In-Zn-O in the amorphous phase (In:Zn at. ratio 1:2), O atom (bonded to 4 Zn; 3.76 Å from the defect) at interstitial H (charge -1; as a hydroxyl; nearest metals Zn at 2.2 Å, Zn at 2.2 Å, Zn at 2.6 Å, In at 2.7 Å and In at 2.9 Å) | DFT (r2SCAN) (remark: such values missed their lab check; a learned potential made the glass; it may ionize in a larger cell; metals trap two of the electrons, and in HSE06 such forms are almost never as stable as charge +1) | nuclear quadrupole coupling constant C_Q of ¹⁷O: 1.00 MHz | quadrupole asymmetry parameter η: 0.18